Computed values

When boron-site vanadium in cubic boron nitride (charge -1, spin 3/2, about C3v symmetry, nucleus: B with 4 N at 1.50 to 1.58 Å, 2.64 Å from the atom with the most spin, mean of 3 alike) is calculated with r2SCAN on HSE06 geometries (remark: in a test radical the isotropic part was over 25% off the all-electron value), the ¹¹B Fermi contact term A_iso is 4.67 MHz and the ¹¹B anisotropic hyperfine constant b (A∥ = a + 2b) is 1.03 MHz.